Simulation summary

At the HSE06-D3(BJ)//r²SCAN+rVV10 level, the reaction MoOF3* + H2 → MoHF3(OH)* on methylated amorphous SiO2 (a model of SiOCH), with 2.8 Si-CH3 and 1.4 OH per nm², carrying the product of O-H* + MoOF4 → O-MoOF3* + HF (1.45 nm² cell) (remark: not checked against measurements; one patch of a glass that a learned potential made; the reference surface relaxed to a lower form; the slab may have a lower form) shows a transition-state energy relative to the separated reactants of 2.14 eV and a reaction energy to the adsorbed products, relative to the separated reactants of 0.95 eV.
According to r²SCAN+rVV10, the reaction O-[C3H9Si]* + MoO2Cl2 → O-MoOCl2(O[C3H9Si])* at a full inhibitor layer of (dimethylamino)trimethylsilane (bound by SiMe3(NMe2) + H* → SiC3H9* + C2H7N; 2.7 per nm²) on amorphous Al2O3 surface bearing 7.2 OH groups per nm² (1.11 nm² cell) (remark: not checked against measurements; one patch of a glass that a learned potential made; the slab has a lower form) has a transition-state energy relative to the separated reactants of 0.46 eV, a surface reaction barrier starting from the adsorbed state of 1.10 eV and a reaction energy to the adsorbed products, relative to the separated reactants of -1.30 eV.
At the r²SCAN+rVV10 level, the reaction Mo(NtBu)2(NMe2)2 → Mo(NtBu)(NMe2)2* + NtBu* (Mo(NtBu)2(NMe2)2 = bis(tert-butylimido)bis(dimethylamido)molybdenum) at a full inhibitor layer of trimethoxy(propyl)silane (bound by Si(nPr)(OMe)3 → SiC5H13O2* + CH2O* + ½ H2; 2.0 per nm²), less one molecule per cell, on bare (110) face of tungsten (1.48 nm² cell) (remark: not checked against measurements; a higher saddle may lie on the way; the reference layer relaxed to a lower form) shows a transition-state energy relative to the separated reactants of -0.19 eV, a surface reaction barrier starting from the adsorbed state of 1.76 eV and a transition-state destabilization by the inhibitor (positive if raised), inhibited minus uninhibited surface at their respective best sites of 4.99 eV.
At the optB88-vdW//r²SCAN+rVV10 level, the reaction [C6H15O3Si]* + Ru(PhEt)(Et-chd) → [C6H15O3Si]Ru(PhEt)* + Et-chd (Ru(PhEt)(Et-chd) = (1-ethyl-1,4-cyclohexadiene)(ethylbenzene)ruthenium) at a full inhibitor layer of trimethoxy(propyl)silane (bound by Si(nPr)(OMe)3 → SiC6H15O3* + ½ H2; 1.9 per nm²) on bare Ru(0001) (1.57 nm² cell) (remark: not checked against measurements; from a constrained structure, not a true saddle; the products lie above the transition state) shows a transition-state energy relative to the separated reactants of 1.37 eV.